DFT results

According to PBE+SOC, C2NbTi (P4/mmm) (biaxially strained by +4.5% in the (001) plane) has an electronic density of states near the Fermi level (within about 0.2 eV) of 0.351 states/eV per atom and a mean carrier speed at the Fermi energy of 6.087 10⁵ m/s.
At the PBEsol level, WMo (Cmmm) shows an electronic density of states near the Fermi level (within about 0.2 eV) of 0.534 states/eV per atom and a mean carrier speed at the Fermi energy of 7.763 10⁵ m/s.
According to PBEsol, CaCu2Ge2 (I4/mmm) has an electronic density of states near the Fermi level (within about 0.2 eV) of 0.303 states/eV per atom.
At the GFN1-xTB (tight binding) level, Ge2SiC (P-4m2) (-1% biaxial strain in the (001) plane) shows an electronic density of states near the Fermi level (within about 0.2 eV) of 0.095 states/eV per atom, a strain energy E_s of 1.858 meV/atom and an avg. in-plane stress (+ = tension) of -1.643 GPa.
At the PBE+U level, AlBiO6Y2 (Fm-3m) (at 20 GPa) shows an electronic density of states near the Fermi level (within about 0.2 eV) of 0.172 states/eV per atom.
According to LDA, Ti2Ag (I4/mmm) (on the lattice of Zr2Ag) (remark: doubtful) has an electronic density of states near the Fermi level (within about 0.2 eV) of 0.669 states/eV per atom.
According to r2SCAN, ThSb (Pm-3m) has an electronic density of states near the Fermi level (within about 0.2 eV) of 0.921 states/eV per atom and a mean carrier speed at the Fermi energy of 4.312 10⁵ m/s.
According to PBEsol, Co3NiSi2 (Amm2) (with the lattice vectors of Co3NiAl2) has an electronic density of states near the Fermi level (within about 0.2 eV) of 1.039 states/eV per atom, a spin polarization near E_F of -54.41 % and a largest on-site spin moment of 1.175 Bohr magnetons.
According to PW91, L11 CuNi (R-3m) (remark: doubtful) has an electronic density of states near the Fermi level (within about 0.2 eV) of 0.831 states/eV per atom.
According to LDA, C2GeSi2Sn (Imm2) (at 3 GPa) has an electronic density of states near the Fermi level (within about 0.2 eV) of 0.235 states/eV per atom.
At the r2SCAN level, Ga2MgP2 (R-3m) (with the lattice vectors of MgGa2As2) shows an electronic density of states near the Fermi level (within about 0.2 eV) of 0.079 states/eV per atom.
According to r2SCAN+rVV10, C5Ta2V2W (R-3m) has an electronic density of states near the Fermi level (within about 0.2 eV) of 0.492 states/eV per atom.